First-principles data

Crystal, Symmetry, Case, Theory, Remark, Result
SnTi, No. 194, -, HSE06, -, average volume per atom 22.0 Å³/atom
Pd5TeY, No. 123, -, PET-OMat-S (machine-learned potential), -, GH 35.03 GPa; Young's modulus (Voigt–Reuss–Hill average) 95.28 GPa; C11 148.5 GPa; C12 92.32 GPa; C13 101.1 GPa; C33 135.8 GPa
AlNbO4, I-4m2, -, SCAN+rVV10, -, theoretical smallest direct gap 2.252 eV
FHOZn, No. 31, -, LDA, doubtful: it includes the strain energy of another functional's geometry, ΔEf -1.89 eV atom⁻¹
hexagonal diamond Sn, -, -1.5% equibiaxial strain in (0001), WC, -, DOS within ~0.2 eV of EF 0.044 states/eV per atom; strain energy per atom 4.923 meV per atom; mean in-plane normal stress in the tension-positive convention -1.501 GPa
Zn2Hg4Se5Te, P3m1, -, r2SCAN, -, ΔEf -0.38 eV atom⁻¹
MoNbTiZn, No. 99, -, HSE06, -, average volume per atom 16.0 Å³/atom
Zr2Rh2AsP, P-4m2, -, LDA, -, excess enthalpy over a mechanical mixture of F-43m ZrRhAs and F-43m ZrRhP 4.185 meV per atom